SrCaAuBi (space group F-43m) was studied in AM05, where its calculated bandgap equals 0.2 eV.
V2Ni (space group Fmmm) (+2% biaxial strain in the (010) plane, other dimensions held) was studied in HSE06 hybrid DFT (remark: without LO-TO splitting), where its highest phonon wavenumber at q = 0 (without LO–TO splitting) equals 288 cm-1.
Fe3CoNi2 (space group P4/mmm) was studied in rVV10, where its average DOS within approximately ±0.2 eV of the Fermi level equals 1.015 states/eV per atom, its spin polarization ratio near the Fermi energy equals -18.65 % and its maximum local spin moment equals 2.514 Bohr magnetons.
Experimentally, unstrained GaN (2H, P63mc) has a band gap of 3.39 eV (300 K). Within DFT (PBEsol), wurtzite GaN (space group P6_3mc) (+1.2% uniaxial strain parallel to [1-100]) is found to have a calculated lowest direct bandgap of 1.843 eV.
CsLiI2 (space group Immm) was studied in r2SCAN+D3(BJ)-ATM (remark: doubtful), where its directionally averaged hole effective mass (harmonic mean) equals 1.014 m_0.
FeGa2 (space group Fm-3m) was studied in HSE06 hybrid DFT (remark: not the ground state; doubtful), where its volume equals 15 Å³ per atom.
Within HSE06 hybrid DFT, Fe6Ga2C (space group P4/mmm) is found to have an average DOS within approximately ±0.2 eV of the Fermi level of 0.260 states/eV per atom, a spin polarization ratio near the Fermi energy of -54.11 % and a maximum local spin moment of 3.105 Bohr magnetons.
Within HSE06 hybrid DFT, Sr3P2 (space group P-3m1) is found to have a calculated bandgap of 1.2 eV.
C3Si4Ge7 (space group R3m) was studied in DFT (PBEsol), where its bulk elastic modulus equals 98 GPa.
Within r2SCAN meta-GGA, Pb5Ge2Si3 (space group Imm2) is found to have a formation enthalpy of 0.3 eV atom⁻¹.
Ge2BO3Br (space group P321) was studied in DFT (PBEsol), where its Debye characteristic temperature from elastic data equals 296.2 K.
Within r2SCAN meta-GGA, cubic KTaO3 (uniaxial strain ∥ [111]: +2%, transverse dimensions constant) is found to have a strain energy of 5.443 meV atom⁻¹ and a uniaxial stress (+ tensile, − compressive) of 6.769 GPa.